We ran HSE06 hybrid DFT on the (001) surface plane of tetragonal YScN$_2$ (yttrium scandium nitride) (space group I4$_1$/amd) (slab thickness = 9.3 Å) and found that its calculated smallest valence-to-conduction band gap at the same k-point is 1.146 eV.